- Pb1 Se1 (F4̄3m, cubic): rev-vdW-DF2 density ρ 5.935 g/cc, ⟨dNN⟩ 2.963 Å, cell parameter a 6.842 Å, shortest interatomic distance involving Pb 2.963 Å [observed: Pb1 Se1 (rock salt, Fm-3m): density = 8.26 g/cm³]
- SnSi2O6 (C2): HSE06@PBE calculated Eg^dir 5.256 eV
- Ruddlesden-Popper Sr₂TiO₄, +1% biaxial strain in the (110) plane: PBE E_strained − E_unstrained 1.959 meV/atom, average in-plane normal stress (+ tensile, − compressive) 2.425 GPa
- Ge2 S3 Sn1 (Cm, monoclinic): PBEsol (remark: doubtful: it relaxed to a cell whose proportions differ from the given one's by over 8%) E_f -0.40 eV atom⁻¹